Simulation summary

ZnO (space group P6_3mc) doped with 5.9×10²⁰ cm⁻³ of Hf replacing 1.39% of the Zn atoms, periodically doped with neutral impurities, r2SCAN cell parameters from before doping, excluding SOC; TASK on r2SCAN geometries (remark: not checked against measurements); avg. energy of the Hf d level in the CB (vs. VBM) 5.35 eV; lowest energy of the hafnium d level in the conduction band, referenced to the top of the valence band 5.21 eV; upper edge of the Hf d level in the conduction band relative to the VBM 5.48 eV; proportion of states occupied in the conduction-band Hf d level 0.0 %; Hf character of the Hf d level in the conduction band 54 %
Hf-substituted R3m InGaZnO4 (Ga-site fraction 6.25%, dopant density 7.7×10²⁰ cm⁻³), host crystal with unmixed Ga and Zn layers at its undoped r2SCAN lattice constants, regularly spaced neutral dopants, without spin-orbit effects; TASK on r2SCAN geometries (remark: not checked against measurements); avg. energy of the Hf d level in the CB (vs. VBM) 6.19 eV; lowest energy of the hafnium d level in the conduction band, referenced to the top of the valence band 6.01 eV; upper edge of the Hf d level in the conduction band relative to the VBM 6.43 eV; proportion of states occupied in the conduction-band Hf d level 0.0 %; Hf character of the Hf d level in the conduction band 44 %
Hf-doped β-Ga2O3 (C2/m, 8.33% of Ga sites substituted, 3.2×10²¹ cm⁻³), uncharged dopants in a regular array, each next to 6 oxygen atoms, r2SCAN lattice as before doping, SOC ignored; r2SCAN meta-GGA (remark: not checked against measurements); avg. energy of the Hf d level in the CB (vs. VBM) 6.07 eV; lowest energy of the hafnium d level in the conduction band, referenced to the top of the valence band 5.55 eV; upper edge of the Hf d level in the conduction band relative to the VBM 6.65 eV; proportion of states occupied in the conduction-band Hf d level 0.0 %; Hf character of the Hf d level in the conduction band 57 %